Calculated properties

Neutral W on the Se site in hexagonal WSeTe in No. 187 (relative to the pure elements, supercell of 24 atoms) was studied in LDA (remark: doubtful: it includes the strain energy of another functional's geometry), where its formation energy equals 5.92 eV.

Within MACE-MPA-0 (machine-learned potential), neutral interstitial Cd in rhombohedral ordered Cd$_{0.375}$Hg$_{0.125}$Zn$_{0.5}$Se in No. 160 (relative to the pure elements, supercell of 32 atoms) is found to have a formation energy of 1.41 eV.

Within r2SCAN, neutral Cd on the Ag site in cubic ordered Mg$_{0.5}$Cd$_{0.5}$Ag in No. 225 (relative to the pure elements, supercell of 32 atoms) is found to have a formation energy of 0.18 eV.

Within PBEsol, a neutral Ta vacancy in tetragonal Ta$_4$N$_5$ in No. 87 (36-atom supercell, Ta-rich conditions) is found to have a formation energy of 2.79 eV.

Within SCAN, a neutral Ag vacancy in LiMg3Ag4 in Im-3m (32-atom cell, from the pure elements) (remark: doubtful: it includes the strain energy of another functional's geometry) is found to have a formation energy of 0.67 eV.

The neutral H interstitial in trigonal In$_2$GaN$_3$ in No. 156 (relative to the pure elements, supercell of 36 atoms) was studied in AM05 (remark: doubtful: it includes the strain energy of another functional's geometry), where its formation energy equals 1.18 eV.

Within PBE, a neutral W vacancy (site 2 of 2) in orthorhombic ordered W$_{0.75}$Mo$_{0.25}$Si$_2$ in No. 47 (relative to the pure elements, supercell of 24 atoms) is found to have a formation energy of 3.14 eV.

A neutral C vacancy in C in Fd-3m (54-atom cell, from the pure elements) was studied in PBEsol (remark: doubtful: it includes the strain energy of another functional's geometry), where its formation energy equals 6.49 eV. In the lab, C (graphite, P63/mmc) shows a vacancy formation energy of 7 eV (experimental estimate).

Neutral Ge on the Si site (next to 1 Ge, 3 Mo, 4 Si and 2 W) in orthorhombic W$_2$MoGe$_2$Si$_4$ in No. 42 (relative to the pure elements, supercell of 27 atoms) was studied in r2SCAN, where its formation energy equals 0.64 eV.

Neutral interstitial Ge in monoclinic ordered Si$_{2.5}$Ge$_{0.5}$N$_4$ in No. 6 (relative to the pure elements, supercell of 28 atoms) was studied in r2SCAN (remark: doubtful: it includes the strain energy of another functional's geometry), where its formation energy equals 6.11 eV.

Within rSCAN, a neutral Co-on-Ni antisite in CoNiSi4 in Pmmn (24-atom cell, from the pure elements) (remark: doubtful: it includes the strain energy of another functional's geometry) is found to have a formation energy of -0.12 eV.

A neutral Al vacancy in trigonal ordered In$_{0.5}$Al$_{0.5}$N in No. 156 (relative to the pure elements, supercell of 36 atoms) was studied in PBEsol, where its formation energy equals 8.71 eV.

A neutral Co-on-Ge antisite in Heusler FeCo2Ge in Fm-3m (32-atom cell, from the pure elements) was studied in PET-OMat-S (machine-learned potential), where its formation energy equals 0.69 eV.

A neutral Li vacancy in Li2O in R-3m (under +1.6% of biaxial strain in the (111) plane, 24-atom cell, O-rich) was studied in MACE-MPA-0 (machine-learned potential), where its formation energy equals -0.02 eV.

A neutral Te vacancy (next to 6 Ge) in hexagonal Ge2Bi2Te5 in P-3m1 (36-atom cell, from the pure elements) was studied in LAK (remark: doubtful: it includes the strain energy of another functional's geometry), where its formation energy equals 1.85 eV.

Within MACE-MPA-0 (machine-learned potential), a neutral Hf vacancy (next to 2 Hf, 10 Si and 2 Ta) in orthorhombic Hf$_3$TaSi$_8$ in No. 21 (relative to the pure elements, supercell of 24 atoms) is found to have a formation energy of 3.42 eV.

Neutral P on the Ga site in 2H-gallium monophosphide (36-atom supercell, Ga-rich conditions) was studied in LDA (remark: doubtful: it includes the strain energy of another functional's geometry), where its formation energy equals 3.26 eV.

Neutral In on the P site in orthorhombic ordered In$_{0.5}$Ga$_{0.5}$P$_{0.25}$As$_{0.75}$ in No. 25 (relative to the pure elements, supercell of 32 atoms) was studied in PBE, where its formation energy equals 1.99 eV.

Within MACE-MPA-0 (machine-learned potential), the neutral H interstitial in monoclinic NiAl$_7$ in No. 12 (relative to the pure elements, supercell of 32 atoms) is found to have a formation energy of 0.44 eV.

Within PBEsol, a neutral Mg vacancy in orthorhombic ordered Mg$_{0.25}$Zn$_{0.75}$O in No. 25 (-1% biaxial (001) strain, 32-atom supercell, elemental reference states) is found to have a formation energy of 8.09 eV.

A neutral Ir vacancy in A15 Ti$_3$Ir (32-atom supercell, Ir-rich conditions) was studied in PBE, where its formation energy equals 4.73 eV.

Within r2SCAN, a neutral Zn vacancy (next to 4 Te) in Hg3Zn2SeTe4 in Cm (30-atom cell, from the pure elements) is found to have a formation energy of 2.09 eV.

Neutral interstitial F in tetragonal potassium tetrafluoroaurate(III) (KAuF$_4$) in No. 140 (relative to the pure elements, supercell of 24 atoms) was studied in SevenNet-l3i5 (machine-learned potential), where its formation energy equals -0.15 eV.

Within rev-vdW-DF2, neutral W on the Ta site in hexagonal WTaS$_2$Se$_2$ in No. 187 (relative to the pure elements, supercell of 24 atoms) is found to have a formation energy of 0.68 eV.

Within RPBE, a neutral Te vacancy (site 1 of 3) in Ge5S2Te3 in Cm (30-atom cell, from the pure elements) (remark: doubtful: it includes the strain energy of another functional's geometry) is found to have a formation energy of 1.42 eV.

Within PBEsol, the neutral O interstitial in hexagonal LaYCl$_6$ in No. 174 (relative to the pure elements, supercell of 24 atoms) is found to have a formation energy of 0.48 eV.

Neutral interstitial Ag in trigonal Li$_3$Ag$_3$Cl$_5$Br in No. 156 (relative to the pure elements, supercell of 36 atoms) was studied in PBEsol, where its formation energy equals 1.90 eV.

Within r2SCAN, a neutral Te vacancy in trigonal ordered ZrS$_{1.5}$Te$_{0.5}$ in No. 156 (relative to the pure elements, supercell of 24 atoms) (remark: doubtful: it includes the strain energy of another functional's geometry) is found to have a formation energy of 2.49 eV.

A neutral N vacancy in rocksalt scandium(III) nitride in No. 225 (32-atom supercell, Sc-rich conditions) was studied in MACE-MPA-0 (machine-learned potential), where its formation energy equals -0.62 eV.

Within PET-OMat-S+D3(BJ) (machine-learned potential), neutral interstitial Sn in trigonal HfSn$_2$S$_5$Se in No. 156 (relative to the pure elements, supercell of 36 atoms) is found to have a formation energy of 0.02 eV.

Within PBE+D3(BJ), a neutral S vacancy (site 4 of 5) in Mo4S5SeTe2 in P3m1 (36-atom cell, from the pure elements) is found to have a formation energy of 3.37 eV.

The neutral B interstitial in C15 HfZn$_2$ (24-atom supercell, Zn-rich conditions) was studied in PET-OMAD-S (machine-learned potential), where its formation energy equals 1.34 eV.